Calculated properties

SnPb7S2Se4Te2 in I4/mmm | DFT (r2SCAN) (remark: doubtful: the cell and its end members may not have kept one structure) | mixing energy relative to Sn4SSe2Te and Pb4SSe2Te in the P4/mmm structure: 8.262 meV atom⁻¹